DFT results

| compound | space group | system | theory | result |
|---|---|---|---|---|
| NbTe2 | C2/m | spin-orbit: if heavy | Eliashberg theory (on r2SCAN's linear response, with PBEsol's spin-orbit correction) | coherence length ξ of the defect-free superconductor from r2SCAN, with any correction for spin-orbit interaction 130 nm; electron–phonon coupling constant times mean square phonon energy (r2SCAN, including any spin–orbit correction) 133 meV² |
| ScTe3 | Cmcm | spin-orbit: if heavy | Eliashberg theory (on r2SCAN's linear response, with PBEsol's spin-orbit correction) | coherence length ξ of the defect-free superconductor from r2SCAN, with any correction for spin-orbit interaction 1580 nm; electron–phonon coupling constant times mean square phonon energy (r2SCAN, including any spin–orbit correction) 78 meV² |
| Sc4RhPt3 | Im-3m | spin-orbit: if heavy | Eliashberg theory (on r2SCAN's linear response, with PBEsol's spin-orbit correction) | coherence length ξ of the defect-free superconductor from r2SCAN, with any correction for spin-orbit interaction 2445 nm; electron–phonon coupling constant times mean square phonon energy (r2SCAN, including any spin–orbit correction) 71 meV² |
| Sr3CaAl2Ir2SbAsO6 | P4mm | spin-orbit: if heavy | Eliashberg theory (on r2SCAN's linear response, with PBEsol's spin-orbit correction) | coherence length ξ of the defect-free superconductor from r2SCAN, with any correction for spin-orbit interaction 22 nm; relative spread of the superconducting gap over the Fermi surface (r2SCAN, with any SOC correction) 37 %; electron–phonon coupling constant times mean square phonon energy (r2SCAN, including any spin–orbit correction) 253 meV² |
| Ta2NbNi2RuB4 | Pmm2 | spin-orbit: if heavy | Eliashberg theory (on r2SCAN's linear response, with PBEsol's spin-orbit correction) | coherence length ξ of the defect-free superconductor from r2SCAN, with any correction for spin-orbit interaction 13 nm; relative spread of the superconducting gap over the Fermi surface (r2SCAN, with any SOC correction) 77 %; electron–phonon coupling constant times mean square phonon energy (r2SCAN, including any spin–orbit correction) 767 meV² |
| TiTaCN | P4/mmm | spin-orbit: if heavy | Eliashberg theory (on r2SCAN's linear response, with PBEsol's spin-orbit correction) | coherence length ξ of the defect-free superconductor from r2SCAN, with any correction for spin-orbit interaction 39 nm; relative spread of the superconducting gap over the Fermi surface (r2SCAN, with any SOC correction) 32 %; electron–phonon coupling constant times mean square phonon energy (r2SCAN, including any spin–orbit correction) 1232 meV² |
| NiAs-type PtSb | P63/mmc | spin-orbit: if heavy | Eliashberg theory (on r2SCAN's linear response, with PBEsol's spin-orbit correction) | coherence length ξ of the defect-free superconductor from r2SCAN, with any correction for spin-orbit interaction 313 nm; relative spread of the superconducting gap over the Fermi surface (r2SCAN, with any SOC correction) 78 %; electron–phonon coupling constant times mean square phonon energy (r2SCAN, including any spin–orbit correction) 70 meV² |
| Hf5Zr3Ti | P-62m | spin-orbit: if heavy | Eliashberg theory (on r2SCAN's linear response, with PBEsol's spin-orbit correction) | coherence length ξ of the defect-free superconductor from r2SCAN, with any correction for spin-orbit interaction 576 nm; twice the first moment of the Eliashberg function α²F(ω) 113 meV² |
| Ge2Te3 | R-3m | spin-orbit: if heavy | Eliashberg theory (on r2SCAN's linear response, with PBEsol's spin-orbit correction) | coherence length ξ of the defect-free superconductor from r2SCAN, with any correction for spin-orbit interaction 62 nm; relative spread of the superconducting gap over the Fermi surface (r2SCAN, with any SOC correction) 18 %; electron–phonon coupling constant times mean square phonon energy (r2SCAN, including any spin–orbit correction) 93 meV² |
| TiTa4B10 | P6/mmm | spin-orbit: if heavy | Eliashberg theory (on r2SCAN's linear response, with PBEsol's spin-orbit correction) | coherence length ξ of the defect-free superconductor from r2SCAN, with any correction for spin-orbit interaction 114 nm; relative spread of the superconducting gap over the Fermi surface (r2SCAN, with any SOC correction) 53 %; electron–phonon coupling constant times mean square phonon energy (r2SCAN, including any spin–orbit correction) 1387 meV² |
| VReB2 | Amm2 | spin-orbit: if heavy | Eliashberg theory (on r2SCAN's linear response, with PBEsol's spin-orbit correction) | coherence length ξ of the defect-free superconductor from r2SCAN, with any correction for spin-orbit interaction 108 nm; relative spread of the superconducting gap over the Fermi surface (r2SCAN, with any SOC correction) 68 %; electron–phonon coupling constant times mean square phonon energy (r2SCAN, including any spin–orbit correction) 873 meV² |
| LuB2C2 | P4/mbm | spin-orbit: if heavy | Eliashberg theory (on r2SCAN's linear response, with PBEsol's spin-orbit correction) | coherence length ξ of the defect-free superconductor from r2SCAN, with any correction for spin-orbit interaction 159 nm; relative spread of the superconducting gap over the Fermi surface (r2SCAN, with any SOC correction) 32 %; electron–phonon coupling constant times mean square phonon energy (r2SCAN, including any spin–orbit correction) 1477 meV² |